{"formula": "F6 Ni1 Ru1", "sg": "P312, no. 149", "xc": "LDA", "remark": "doubtful: it includes the strain energy of another functional's geometry", "formation energy [eV/atom]": -1.95}